DFT results

PET-MAD-S 1.6 (machine-learned potential) gives Hf2CSb in R-3m a shear modulus (Hill average) of 73.10 GPa, a Young's modulus (Hill average) of 185.3 GPa, an elastic constant C11 of 214.3 GPa, an elastic constant C12 of 67.38 GPa, an elastic constant C13 of 107.0 GPa and an elastic constant C33 of 209.3 GPa.